Simulation summary

At the r2SCAN level, Sc₃CoCu₂ [Cmmm, No. 65] shows a product of resistivity and electron mean free path along the least favourable axis of 21.0 ×10⁻¹⁶ Ω m².

According to r2SCAN, RbAu₄In₆ [P6̄m2, No. 187] has a product of resistivity and electron mean free path along the least favourable axis of 22.5 ×10⁻¹⁶ Ω m².

At the r2SCAN level, Ca2PdPt3Ge4 [P-4m2] shows a product of resistivity and electron mean free path along the least favourable axis of 51.8 ×10⁻¹⁶ Ω m².

At the r2SCAN level, Au₃In₄ [C2/m, No. 12] shows a product of resistivity and electron mean free path along the least favourable axis of 15.5 ×10⁻¹⁶ Ω m².

According to r2SCAN, Ba₈InGa₂ [Imm2, No. 44] has a product of resistivity and electron mean free path along the least favourable axis of 94.6 ×10⁻¹⁶ Ω m² and a transport spin polarization of 71 %.

At the r2SCAN level, YbPdIn₂ [Cmcm, No. 63] shows a product of resistivity and electron mean free path along the least favourable axis of 16.3 ×10⁻¹⁶ Ω m².

According to r2SCAN, BaSr₂In₆ [P6/mmm, No. 191] has a product of resistivity and electron mean free path along the least favourable axis of 32.9 ×10⁻¹⁶ Ω m².

According to r2SCAN, YTi₄Ru₅ [P4/mmm, No. 123] has a product of resistivity and electron mean free path along the least favourable axis of 27.5 ×10⁻¹⁶ Ω m².

At the r2SCAN level, Sr₆Rh₂Sn [Immm, No. 71] shows a product of resistivity and electron mean free path along the least favourable axis of 118 ×10⁻¹⁶ Ω m² and a transport spin polarization of -42 %.

At the r2SCAN level, La₂VPt₃Ge₄ [P4̄m2, No. 115] shows a product of resistivity and electron mean free path along the least favourable axis of 175 ×10⁻¹⁶ Ω m².

At the r2SCAN level, MgRu₂Al₃ [P4/mmm, No. 123] shows a product of resistivity and electron mean free path along the least favourable axis of 28.7 ×10⁻¹⁶ Ω m².

According to r2SCAN, ScZr₂Ru₅B₂ [P4/mbm, No. 127] has a product of resistivity and electron mean free path along the least favourable axis of 21.9 ×10⁻¹⁶ Ω m².